According to r²SCAN, Ba2Pt2SnSbGe4 (Amm2) has a lattice constant a of 6.715 Å, a lattice constant b of 6.715 Å, a lattice constant c of 10.47 Å, a density of 8.413 g/cm³ and a mean distance to the nearest neighbour of 2.774 Å.